Compound & Case & Functional & Remark & Result \\
\hline
rhombohedral FOY & substitutional boron impurity at the oxygen site (B$_{O}$) & DD-RSH-CAM & this charge state isn't settled & minimum B–Y interatomic distance in charge state -1 2.32 Å; boron displacement from the lattice site in the -1 charge state 0.10 Å; minimum B–Y interatomic distance in charge state -2 2.23 Å; boron displacement from the lattice site in the -2 charge state 0.05 Å; minimum B–Y interatomic distance in charge state -3 2.25 Å; boron displacement from the lattice site in the -3 charge state 0.07 Å \\
bixbyite O$_3$Y$_2$ & substitutional boron impurity at the oxygen site (B$_{O}$) & HSE06 hybrid DFT & - & minimum B–Y interatomic distance in charge state -3 2.28 Å; boron displacement from the lattice site in the -3 charge state 0.41 Å \\